Calculated properties

FrCrSe2(11-20) surface in R-3m, 5.8-Å-thick slab by r2SCAN meta-GGA => work function 3.22 eV
YbNi4As2(001) surface in P42/mnm, 7.4-Å-thick slab by DFT (PBEsol) => work function 4.32 eV
BaSr4Ca(110) surface in P4/mmm, 6.7-Å-thick slab by HSE06 hybrid DFT (remark: doubtful: the cells may differ in a second way, such as a distortion that only some of them made, so their differences needn't come from the stated change) => work function 2.48 eV
Ru3Ir2Co(10-10) surface in P-3m1, 9.2-Å-thick slab by DFT (PBEsol) => work function 4.95 eV
YCuPb in P63mc, (10-10) surface, 7.9 Å film by r2SCAN meta-GGA => work function 4.37 eV
CaNi4Si2(001) surface in P42/mnm, 5.4-Å-thick slab by DFT (PBEsol) => work function 3.97 eV
CoPt4Ni in P4/mmm, (110) surface, 7.7 Å film by HSE06 hybrid DFT (remark: doubtful) => work function 5.01 eV
LaY5As6 in C2/m, (010) surface, 6.2 Å film by DFT (PBEsol) => work function 3.85 eV